1. Ir2Si (Fm-3m): SCAN+rVV10 formation enthalpy -0.5 eV per atom
2. GaAlB2N4 (R3m): optB86b-vdW formation enthalpy -0.9 eV per atom
3. tetragonal In3Al2N5 (I-4m2, tetragonal): PBEsol+D3 (remark: doubtful: it includes the strain energy of another functional's geometry) formation enthalpy -0.7 eV per atom
4. tetragonal TaNbCo4Al6 (I4/mmm, tetragonal): PBEsol formation enthalpy -0.5 eV per atom
5. tetragonal MgVRu2 (P4/mmm, tetragonal): rSCAN (remark: doubtful: it includes the strain energy of another functional's geometry) formation enthalpy -0.3 eV per atom
6. rhombohedral Rb4ZnAs2 (R-3m, rhombohedral): r²SCAN formation enthalpy -0.6 eV per atom
7. tetragonal TiNbSb (I4/mmm, tetragonal): PET-MAD-S 1.6 (machine-learned potential) formation enthalpy -0.4 eV per atom
8. Mg3HgO4 (P-6m2): PBEsol formation enthalpy -2.0 eV per atom
9. orthorhombic V4WFe (Cmmm, orthorhombic): RPA@r2SCAN formation enthalpy -0.1 eV per atom
10. KMgAgTe2 (I-4m2): PBEsol formation enthalpy -0.7 eV per atom
11. tetragonal Sr5MgN2Sb2 (I4/mmm, tetragonal): r²SCAN formation enthalpy -1.1 eV per atom
12. tetragonal Ba2TlO3Br (P4/nmm, tetragonal): HSE06 (remark: doubtful: it includes the strain energy of another functional's geometry) formation enthalpy -1.9 eV per atom